- LiCsSe [P4/nmm, No. 129]: r2SCAN+rVV10 shifted to the HSE06 gap zero-frequency electronic refractive index 2.04, electronic dielectric constant 4.18, refractive index n (λ = 589 nm) 2.13, Δn (long-wavelength limit) 0.010, birefringence at a wavelength of 589 nm 0.015, Abbe number 17
- RhLa$_4$PTe$_2$ [P2/m, No. 10]: r2SCAN+rVV10 ρλ product along the least favorable axis 52.5 ×10⁻¹⁶ Ω m²
- ordered Ti$_2$Ge$_{0.5}$Si$_{0.5}$ [P4/mcc, No. 124]: r²SCAN bulk elastic modulus 144 GPa
- AlPd$_4$Ca$_2$Ge$_3$ [P-4m2, No. 115]: r²SCAN atomic volume 18.6 Å³ per atom
- Ga$_4$Pd$_2$RhY [R-3m, No. 166]: r²SCAN calculated energy gap 0.00 eV
- Ag$_3$CoY$_4$ [P4/mmm, No. 123]: r²SCAN unscreened Drude plasma frequency ħω_p 4.56 eV, minimum principal-axis bare plasma energy ħω_p,min 4.19 eV, lowest volume plasmon energy E$_p$ 11.77 eV, Q$_{LSP}$ (−ε′/ε″) at 633 nm 0.16, opaque-surface solar absorptance α$_{sol}$ 43 %, luminous transmittance of a 10 nm thick film 46 %
- GdLiOS [P4/nmm, No. 129]: HSE calculated smallest direct gap 4.04 eV
- AlMo$_4$GeC$_2$ [P-6m2, No. 187]: r²SCAN reflectance at 450 nm 45 %, reflectance at 550 nm 52 %, reflectance at 633 nm 62 %, reflectance at 650 nm 64 %
- VMgSi$_2$O$_6$ [C2/c, No. 15]: r2SCAN+U density of states effective mass for electrons 0.46 m_0, N$_c$ at 300 K 7.8e+18 cm⁻³, energy distance to the next-lowest conduction band with the same spin orientation 1.60 eV, density of states effective mass of holes 26 m_0, 300 K effective density of valence-band states N$_V$ 3.3e+21 cm⁻³, E(VB) − E(VB−1) in the spin channel of the valence-band maximum 0.01 eV
- hexagonal Cs2NaFeF6 [R-3m]: r2SCAN+U V$_{zz}$(Na) 0.067 ×10²¹ V/m², Na quadrupolar asymmetry parameter η$_Q$ 0.00, abs(C$_Q$) for Na 0.169 MHz, Na NQR frequency ν$_{NQR}$ (highest line) 0.085 MHz
- SnLaGe [Cmcm, No. 63]: r²SCAN wavelength of the dip in reflectivity 470 nm, reflectivity at the dip 44 %
- C10H8N6 [P21/c]: r2SCAN+rVV10 shifted to the HSE06 gap refractive index along the c axis at 589 nm 1.80, refractive index n at 589 nm for polarisation normal to (100) 1.84, index of refraction for b-polarized light (589 nm) 1.93